Simulation summary

Task: estimate the r2SCAN+rVV10 result for perovskite BaTiO3 with 1 Y for Ti and 1 F for O in 8 formula units (lowest arrangement found, stress-free, space group P1, pseudocubic axes a ≤ b ≤ c) (remark: this method missed its lab check; the cell is polar, so this may be a frozen ferroelectric's response).
Answer: fraction of the c-axis ionic permittivity due to the soft mode 0.24